Formula; Symmetry; System; Theory; Remark; Result; experiment
ordered Cd0.5Zn0.5S0.5Se0.5; P3m1; +1% isotropic strain within the (0001) plane; PET-OMat-S (machine-learned potential); -; V/N 25.2 Å³/atom; -
InGaBi2; P-4m2; -; PET-OMat-S (machine-learned potential); -; V/N 37.1 Å³/atom; -
ordered Rb0.5K0.5Br0.5I0.5; P4/mmm; +3.6% (001) biaxial strain, out-of-plane dimension fixed; PBE; -; "harmonic mean of the directional hole effective masses 1.443 m₀; strain-induced change in total energy 9.176 meV atom⁻¹; mean in-plane stress σ∥ (positive = tensile) 0.828 GPa"; -
hafnium zirconium niobium oxide (Hf2ZrNbO8); P-4m2; +2.4% isotropic strain within the (001) plane; LDA; doubtful: the average over energy may be far from the value at the Fermi level itself, and can even change the other way; electronic DOS in a window of about ±0.4 eV centered on the Fermi energy 0.250 states/eV per atom; -
lead iron zirconium oxide (PbFe2ZrO6); R3; under uniaxial strain of -1% in the [0001] direction; SevenNet-0 (machine-learned potential); -; V/N 12.4 Å³/atom; -
Fe3SO6; R3; at 15 GPa; SevenNet-0 (machine-learned potential); -; V/N 10.5 Å³/atom; -
scandium indium gallium arsenide (ScIn3Ga2As6); Cm; -; PET-OMAD-S+D3(BJ) (machine-learned potential); -; bulk modulus 60 GPa; -
Sn5GeSi4; Imm2; -3% biaxial strain in the (001) plane, other dimensions held; PET-OMat-S (machine-learned potential); -; "strain-induced change in total energy 20.14 meV atom⁻¹; mean in-plane stress σ∥ (positive = tensile) -4.074 GPa"; -
coesite (silicon dioxide); -; -4.5% isotropic strain within the (001) plane; PBEsol; -; "lattice constant a 6.853 angstrom; lattice parameter b 11.88 angstrom; unit cell dimension c 7.212 angstrom; density ρ 3.069 g/cc; mean nearest-neighbour distance 1.605 angstrom; minimum distance from O to its nearest neighbors 1.577 angstrom"; "SiO2 (coesite, C2/c): a = 7.143, c = 12.36 Å (296 K, monoclinic setting with gamma = 120 deg, X-ray diffraction, on the paper's own axes); unstrained SiO2 (α tridymite, C2/c): density = 2270 kg/m³"
Ta5V3N8; Fmm2; +2.25% shear strain between [001] and [100]; r2SCAN; -; "electronic DOS in a window of about ±0.4 eV centered on the Fermi energy 0.094 states/eV per atom; strain-induced change in total energy 3.786 meV atom⁻¹; shear stress σs 5.359 GPa"; -
lanthanum molybdenum antimonide (LaMoSb3); Pbcm; -; SevenNet-l3i5 (machine-learned potential); -; E_form -0.51 eV/atom; -
Ba3AsPO8; R3m; under uniaxial strain of +3% in the [0001] direction; PBEsol+D3; -; harmonic mean of the directional hole effective masses 2.574 m₀; -